Calculations on Ga4AuMg5 (space group P4/mmm) with r²SCAN yield a g(EF) of 0.32 per eV per atom.

Calculations on Np2CeRb2S6 (space group C2/m) with r2SCAN+rVV10 yield an effective electron mass in the a direction of 1.1 m0 and a me* along b of 1.2 m0.

Calculations on C18H32CdN6O6S2 (space group P-1) with r2SCAN+rVV10 yield an electron effective mass me* at 2° from a of 5.1 m0 and a me* at 27° from the (010) plane normal of 30 m0.

With r²SCAN, we obtain for WC-type tungsten mononitride an interband ε2 at 0.5 eV of 48, an interband ε2 at 0.75 eV of 47, an interband ε2 at 1 eV of 34, an interband ε2 at 1.25 eV of 18, an interband ε2 at 1.5 eV of 9.8 and an interband ε2 at 2 eV of 3.6.

Calculations on C28H20Fe2N4O20Sr (space group P-1) with r2SCAN+rVV10 yield an antiferromagnetic transition temperature of 1.1 K, a mean-field critical temperature of 3.1 K, a Curie–Weiss temperature of -3.3 K, a bandwidth of the spin-wave dispersion of 0.33 meV, a maximum magnon velocity v_max of 0.31 km s⁻¹ and a minimum magnon velocity v_min of 0.02 km s⁻¹.

Calculations on Sb2AsSe2 (space group C2/m) with r2SCAN+rVV10 yield a number of 5s electrons per antimony atom in filled states of 1.8, a band center ε_5s − E_VBM of occupied Sb states of -8.83 eV, a number of 5p electrons per antimony atom in filled states of 2.7, a number of 4s electrons per arsenic atom in filled states of 1.8, a band center ε_4s − E_VBM of occupied As states of -10.68 eV and a number of 4p electrons per arsenic atom in filled states of 3.3.

With r2SCAN+rVV10, we obtain for Tl2ThSe3 (space group C2/m) a hole effective mass at 9 degrees from the crystallographic c direction of 0.61 m0, an effective mass of holes at 9° to the bc-plane normal of 0.64 m0 and an effective hole mass parallel to b of 0.69 m0.

Calculations on Ba2Pt3IrO12 (space group C2/m) with r²SCAN yield a net magnetic moment μ of 0.1 Bohr magnetons per atom.